Task: estimate the r2SCAN meta-GGA result for monoclinic Rh₄CoNiAl₆ (space group C2/m, No. 12).
Answer: volume 12.7 Å³/atom

Q: What does TASK give for monoclinic TiCr₂S₆ (space group C2/m, No. 12)?
A: The density of states within about 0.2 eV of the Fermi level is 0.386 states/eV per atom, the spin polarisation near the Fermi level is 55.81 % and the largest spin moment on one atom is 3.017 μB.

Q: What does HSE06+D3(BJ) give for trigonal Pt₂PdSe₆ (space group P-31c, No. 163) (remark: doubtful: it includes the strain energy of another functional's geometry)?
A: The energy relative to the P-31m order with 67% unlike pairs is 3.801 meV/atom.

Task: estimate the DFT (PBEsol) result for tetragonal Sc₃Ag₂ (space group I4/mmm, No. 139).
Answer: bulk modulus 75 GPa

Q: What does DFT (PBEsol) give for tetragonal Pb₅S₂SeTe₂ (space group I4mm, No. 107) (under 1 GPa pressure)?
A: The volume is 29.1 Å³/atom.

Task: estimate the DFT (PBEsol) result for monoclinic MoAu₃Ni (space group C2/c, No. 15).
Answer: volume 15.3 Å³/atom

Task: estimate the PBEsol+SOC result for Fe2S3 (space group R-3).
Answer: net moment 0.35 μB/atom

Task: estimate the rVV10 result for orthorhombic C₅H₇Br₂N₅ (space group Pnma, No. 62).
Answer: energy of formation -0.25 eV/atom

Q: What does HSE06 hybrid DFT give for tetragonal LaNiNb₂O₇Cl (space group P4/mmm, No. 123)?
A: The largest spin moment on one atom is 1.768 μB.

Q: What does r2SCAN+rVV10 give for Mo3VSe8 (space group P-6m2)?
A: The net moment is 0.08 μB/atom.

Q: What does DFT (PBEsol) give for tetragonal FeCo₅Au₂N₂ (space group I4/mmm, No. 139)?
A: The energy of formation is -0.08 eV/atom.

Q: What does HSE06 hybrid DFT give for LuSi2 (space group I41/amd)?
A: The density of states within about 0.2 eV of the Fermi level is 0.253 states/eV per atom.

Q: What does M05 give for monoclinic Cd₂TaN₃ (space group C2/m, No. 12)?
A: The calculated smallest direct gap is 2.936 eV.

Q: What does r2SCAN-L give for orthorhombic LaYO₃ (space group Imma, No. 74)?
A: The volume is 15.4 Å³/atom.

Q: What does DFT (PBEsol) give for monoclinic Ta₂NbMo₆ (space group C2/m, No. 12)?
A: The energy of formation is -0.11 eV/atom.

Task: estimate the DFT (PBEsol) result for orthorhombic Mn₅Sn₂Si (space group Cmmm, No. 65).
Answer: spin polarisation near the Fermi level -34.95 %, shear modulus (Hill average) 70.16 GPa, Young's modulus (Hill average) 187.3 GPa, highest zone-centre vibration of the computed cell 324.4 cm⁻¹, largest spin moment on one atom 2.639 μB and Poisson's ratio (Hill average) 0.335

Task: estimate the HSE06 hybrid DFT result for rhombohedral CsBrF₆ (space group R-3m, No. 166) (keeping the CsClF₆ lattice).
Answer: mean distance to the nearest neighbour 2.038 Å and mean distance from the Br site to its 6 nearest neighbours 1.862 Å

Task: estimate the rVV10 result for C18H8N4Te2 (space group C2/m) (at 1 GPa).
Answer: density of states within about 0.4 eV of the Fermi level 0.151 states/eV per atom

Q: What does r2SCAN meta-GGA give for orthorhombic AlVO₄ (space group Cmcm, No. 63)?
A: The hole mass (harmonic mean over directions) is 1.935 m_e, the shear modulus (Hill average) is 75.22 GPa, the Young's modulus (Hill average) is 186.9 GPa, the Poisson's ratio (Hill average) is 0.242 and the longitudinal speed of sound in a polycrystal is 7.789 km/s.

Q: What does DFT-LDA give for tetragonal Fe₂Ni₉Cu (space group P4/mmm, No. 123)?
A: The calculated band gap is 0.00 eV.

Q: What does CAM-B3LYP give for trigonal Zr₂SnS₆ (space group P-3m1, No. 164) (-1.2% (0001) biaxial strain)?
A: The calculated smallest direct gap is 5.186 eV.

Task: estimate the DFT (PBEsol) result for monoclinic Sn₃Pb₃S₂Te₄ (space group Pm, No. 6).
Answer: mean distance from the Pb site to its first shell of neighbours 3.040 Å

Task: estimate the DFT (PBEsol) result for tetragonal Mn₂Pd₁₂BiSb (space group I4/mmm, No. 139) (alternating spin-up and spin-down (101) planes).
Answer: calculated band gap 0.00 eV

Task: estimate the BEEF-vdW result for Pt4CoCu5 (space group C2/m).
Answer: energy of formation -0.09 eV/atom